{"formula": "InNi3GeSi", "sg": "P-6m2, No. 187", "xc": "r2SCAN meta-GGA", "cell volume per atom [Å³ per atom]": 14}
{"formula": "MgHgIn2", "sg": "P4/mmm", "xc": "r²SCAN+rVV10", "remark": "with spin-orbit coupling", "energy above the convex hull of competing phases [meV/atom]": 75}
{"formula": "NbSnO4", "sg": "Cm, No. 8", "xc": "HSE06 hybrid DFT", "computed bandgap [eV]": 1.9}
{"formula": "sulvanite-type copper vanadium selenide", "xc": "r²SCAN+rVV10", "formation enthalpy [eV atom⁻¹]": -0.5}